| Compound | Case | Method | N 2p contribution to the orbital from which the electron is removed in vertical ionisation [%] | Hf 5d contribution to the orbital from which the electron is removed in vertical ionisation [%] | rms radius of the orbital vacated by ionization without geometry relaxation [Å] |
|---|---|---|---|---|---|
| gaseous HfCl(NH2)3 | name: triamidochlorohafnium | ωB97M-V//ωB97X-D3(BJ) | 91 | 6 | 2.1 |